Computed values

Q: What does r²SCAN+rVV10 with HSE06 band edges give for P21/c Bi2O3(010) on R-3m GeSb2Te4(0001)?
A: The VBO (Bi<sub>2</sub>O<sub>3</sub> − GeSb<sub>2</sub>Te<sub>4</sub>) is -1.29 eV.

Q: What does r²SCAN+rVV10 with HSE06 band edges give for the pyroxene-type BiGaO₃(100)/cubic Cs₂PtCl₆(100) interface?
A: The VBO (BiGaO<sub>3</sub> − Cs<sub>2</sub>PtCl<sub>6</sub>) is 0.09 eV and the CBO (BiGaO<sub>3</sub> − Cs<sub>2</sub>PtCl<sub>6</sub>) is -0.12 eV.

Q: What does r²SCAN+rVV10 with HSE06 band edges give for the HgCdTe<sub>2</sub>(001) [zincblende (100)]/Ba<sub>2</sub>SnO<sub>4</sub>(001) interface?
A: The VBO (HgCdTe<sub>2</sub> − Ba<sub>2</sub>SnO<sub>4</sub>) is 1.02 eV and the CBO (HgCdTe<sub>2</sub> − Ba<sub>2</sub>SnO<sub>4</sub>) is -2.96 eV.

Q: What does r²SCAN+rVV10 with HSE06 band edges give for P-4m2 Si3Ge(112) [diamond structure (110)] on Fd-3m Ge(110) (remark: not checked against measurements)?
A: The VBO (Si<sub>3</sub>Ge − Ge) is -0.67 eV and the CBO (Si<sub>3</sub>Ge − Ge) is -0.52 eV.